DFT results

| Formula | Space group | System | Method | Remark | Result |
|---|---|---|---|---|---|
| 5-atom Mn cluster on a free-standing MoS₂ monolayer with 1/16 of the top-layer S atoms removed | - | minimum-energy configuration found, non-reacted with the surface | rev-vdW-DF2 | the same calculation in r2SCAN+rVV10 missed its lab check; rests on an intact structure that is metastable against reacting with the surface | binding energy per atom against free atoms (positive if bound) 2.53 eV |
| an NbOI2-type monolayer of NbOClI (Cl above, I below) | - | relaxed from a polar start | r2SCAN+rVV10 | not checked against measurements | valence band maximum relative to the vacuum above (at X) -6.369 eV; conduction band minimum relative to the vacuum above (at Y) -5.328 eV |
| CH overlayer on the Al/Cu-terminated θ-CuAl₂(101) surface | - | lateral cell area: 1.41 nm² | RPBE//rev-vdW-DF2 | not checked against measurements; the surface itself rearranges | mean formation energy per adsorbate (4.3 per nm², against CH4(g) and H2(g)) 2.01 eV; mean formation energy per adsorbate (6.4 per nm², against CH4(g) and H2(g)) 2.00 eV |
| S diffusion along the coincidence interface of Cu(111) with Ta-terminated trigonal Ta2N(0001) | - | matched at 13:9 surface cells, rotated by 13.9°, Ta2N strained by -1.2% and -1.2% | RPBE | the same calculation in r2SCAN missed its lab check; an idealized interface | migration barrier of the pair of substitutional S and a vacancy on Cu sites (along [-101]) 1.39 eV; migration barrier of the pair of substitutional S and a vacancy on Cu sites (along [1-21]) 1.39 eV |
| defect-free O site near the interface of a-Al₂O₃ on the ZnO(112̄0) surface | - | 5.3 Å into the amorphous Al2O3 from interface 2, total charge +1, reaction: among the atoms of O-H, a step that breaks O-Al, Al-O, Al-O, Al-O and O-H and forms O-H, Al-O, Al-O, Al-O, Al-O and Al-O | HISS + transition-state theory with a kT/h prefactor | one path at one site in one model; a more direct path may be much lower; HSE06 and r2SCAN have different tops; not checked against measurements | log10 of the zero-point-corrected forward rate per second (at 125 °C) -4.0; log10 of the zero-point-corrected forward rate per second (at 400 °C) 3.1 |
| gas-phase reaction MoCp2 + SiF(OH)(OSiH3)2 → MoH(OSiF(OSiH3)2)Cp2 | - | second reactant: a molecular model of a silanol beside a fluoride; surface modeled: silica | ωB97M-V//ωB97X-D3(BJ) | not checked against measurements | activation enthalpy at 298 K (from separated reactants, singlet path) 22.5 kJ/mol |
| elementary step SiCl₃N(C(CH₃)(NCH₃))(CH₃)* → SiCl₃* + Me-amd* on CoSi₂(110) with mixed Co/Si termination | - | Me-amd: N,N'-dimethylacetamidinate | harmonic transition-state theory on r2SCAN+rVV10//rev-vdW-DF2 | the same calculation in rev-vdW-DF2 missed its lab check on barriers; the saddle is mainly another motion than the bond's breaking | log10 of the backward rate constant in s⁻¹ (300 °C, per site at unit coverages) -7.9; log10 of the reaction probability per collision from the gas (300 °C) -5.1 |
| reaction Ni(CH2CHCH2)(Cp)* → Ni(Cp)* + CH2CHCH2* on Ni-terminated δ-Ni2Si(100) (axes b < a < c) precovered with 3.8 Cl per nm² | - | lateral cell area: 1.05 nm² | RPBE//rev-vdW-DF2 | the barrier may be too high, as the path starts above the reactants' lowest state; the layer rearranges into a higher form than its reference, and a lower one may exist | energy of the transition state relative to the gas-phase reactant 0.55 eV |
| V_Ga near the interface of Si₃N₄ on the polar faces of Al₀.₂₅Ga₀.₇₅N | - | in Al₀.₂₅Ga₀.₇₅N, 3.9 Å from interface 2 (Al₀.₂₅Ga₀.₇₅N (0001̄), N face, against Si₃N₄), 4 N neighbours | r²SCAN | one site in one model; one charge is only metastable; the defect moves or rebonds away from this site; the same calculation in HSE06 missed its lab check | transition level above valence band of Al0.25Ga0.75N (+2/+1) -0.28 eV |
| AlEt3 adsorbed on W(110), with half a layer of O in threefold hollows (2×1) | - | molecular adsorbate, areal density 0.88 nm⁻² | r2SCAN+rVV10 | at best metastable, as a reacted form is lower in r2SCAN+rVV10 | net Bader charge on the adsorbate 0.23 e; work function change on adsorption -0.31 eV |
| TS(IrCl(CO)₃ + Si₂Cl₆ → Ir(SiCl₃)(CO)₃ + SiCl₄, gas-phase silylation) | - | singlet PES, step 2/2 | ωB97X-D3(BJ) | - | Si-Cl distance (bond that the reaction forms) 2.12 Å; Si-Cl Mayer bond order (bond that the reaction forms) 1.00 |
| acetylacetone (enol) adsorbed on hydroxylated MgO(111), with 13.1 bridging OH per nm² | - | coverage 1.09 per nm², reacted: split into C5H7O2 (unbound) and H (on O), 1 O-H bond opened | rev-vdW-DF2//r2SCAN+rVV10 | not checked against measurements; other products may be lower | reactive adsorption energy from the gas (negative if exothermic) -0.64 eV |
| Cu | Fm3̄m, No. 225 | substitutional Si-Ti pair (both on Cu sites), 108-site cell, d_pair = 2.63 Å, site-to-site distance 2.53 Å, 4 host neighbors in common | PBEsol on rescaled r2SCAN geometries | the same calculation in r2SCAN missed its lab check on indium's pairs in Cu and Ag | binding energy (positive if they attract) 0.059 eV |
| clean (001) surface of InAs in the β2(2×4) structure | - | reaction SiH4(g) → SiH3* + H* (dissociative adsorption; SiH3 goes to the As atom and H to the In atom) at a threefold atom at the trench's edge and the dimer atom that it bears (bare In and bare As), lateral cell area of 2.96 nm² | r2SCAN+rVV10 | not checked against measurements | adsorption energy before reaction (negative if bound) -0.36 eV; reaction energy (from the separated reactants to the product) -0.44 eV |
| m-HfO₂ | - | Sc–S complex (Sc_Hf–S_O), charge +3, at a 3-fold site of O, C1 symmetry, atom: the defect's S, with 2 O, 1 Sc and 4 Hf as neighbours | PBEsol at r2SCAN's lattice | - | single-atom (Einstein) wavenumber (stiffest axis, with all other atoms held) 469 cm-1 |
| isolated Nb adatom at a close-packed step edge of Rh(100) | - | - | GGA-PBEsol | the same calculation in r2SCAN+rVV10 missed its lab check on barriers | hopping barrier on the upper terrace 1.139 eV; hopping barrier along the step's foot 0.840 eV; barrier for descending the step by a hop, from its upper edge 1.836 eV; Ehrlich-Schwoebel barrier by a hop (descent saddle less terrace saddle) 1.004 eV; barrier for descending the step by exchange, from its upper edge 0.770 eV; Ehrlich-Schwoebel barrier by exchange (descent saddle less terrace saddle) -0.062 eV |
| substitutional Sb at the Ti site 3.8 Å below the Si/Ti-terminated Ti₅Si₃(0001) surface | - | - | RPBE on rescaled rev-vdW-DF2 geometries | the same calculation in rev-vdW-DF2 missed its lab check on pure metals | substitution energy (Sb taken from gaseous SbH3 minus 3/2 H2, Ti returned to solid Ti) 2.17 eV |
| otherwise adsorbate-free GaAs(110) surface | - | reaction CH3* + H* → CH4(g) (recombinative desorption) at two bonded surface atoms (Ga-CH3 and P-H), lateral cell area of 1.35 nm² | transition-state theory on rev-vdW-DF2//r2SCAN+rVV10 | r2SCAN+rVV10 missed its lab check on barriers; a higher saddle may lie on the way | log10 of the rate constant of crossing the barrier in s⁻¹ (400 °C) 0.3; log10 of the rate constant of crossing the barrier in s⁻¹ (550 °C) 2.7; log10 of the rate constant of crossing the barrier in s⁻¹ (700 °C) 4.3 |
| amorphous Al₂O₃ with 7.2 F atoms/nm² | - | C atom (bonded to 3 H and C; one of 3 alike) of intact adsorbed GaEt3, coverage 0.90 × 10¹⁴ cm⁻² | PBEsol ΔSCF on r2SCAN+rVV10 geometries | its lab check passed, but had no case like this; one small patch, and a learned potential made the glass; the surface is metastable, as it has a lower form; a bond of the surface opens | core-level C 1s binding energy (from the vacuum level of the adsorbate-free surface, calibrated to one measured line) 290.76 eV |
| Pt(111)/monoclinic HfO₂(010)/Pt(111) stack | - | Pt atom (bonded to 1 F at 2.24 Å and 9 Pt at 2.65 to 3.02 Å; bonded to the added F; 0.3 Å into the electrode from the electrode's outer plane) at interstitial F (1.9 Å into the monoclinic HfO2(010) from the electrode's outer plane) in a stack | r2SCAN ΔSCF | atoms' shifts narrowly missed their lab check; one small model of the interface | core-level Pt 4f binding-energy shift (relative to the mean line inside the electrode without the defect) -0.07 eV |
| H-terminated Si(100)-(2×1) (one H per dimer atom) | - | O atom (in C6H14O3V; bonded to C and V; one of 2 alike) of the adsorbed product of the step Si-H* + VO(OiPr)3 → Si-VO(OiPr)2* + iPrOH, coverage 0.85 × 10¹⁴ cm⁻² | r2SCAN+rVV10 | the product may have lower forms | bond length O-C 1.43 Å; bond length O-V 1.75 Å; height above the adsorbate-free surface's top heavy atom 2.8 Å |
| B–O bond scission by H₃PO₄(aq) in the BF₂-OSi(OH)₃ cluster model of borosilicate glass | - | extra explicit waters: 3, etchant: 1 M, mechanism: associative | ωB97M-V/C-PCM//B3LYP-D4 | this method missed its lab check | Gibbs energy of the intermediate relative to the separated reactants (adduct, 25 °C) -27.9 kJ/mol |
| hydroxylated wurtzite ZnO(0001) with 5.6 bridging OH/nm² | - | reaction O-InMe(dmp)* + H2O → O-In(OH)(dmp)* + CH4 (co-reactant's ligand exchange; following O-H* + InMe2(dmp) → O-InMe(dmp)* + CH4; the grafted In is bonded to one O and one OH of the surface; dmp = 3-dimethylaminopropyl), lateral cell area of 1.08 nm² | ωB97M-V//r2SCAN+rVV10 | r2SCAN+rVV10 missed its lab check on barriers; a higher saddle may lie on the way; other bonds change too; the polar slab has an unscreened field; the reference surface relaxed to a lower form | activation barrier (from the adsorbed state) 1.61 eV; transition-state energy (relative to the separated reactants) 0.61 eV; reverse barrier (from the adsorbed products) 1.22 eV; overall barrier (largest rise from any state to a later one, desorption included) 1.61 eV |
| H_i defect in amorphous In-Zn oxide, cation ratio In:Zn = 1:3 | - | Fermi level at the conduction band edge, relative to ½H₂ | HISS | a learned potential made the glass; not checked against measurements | standard deviation over sites of the formation energy (charge +1) 0.24 eV |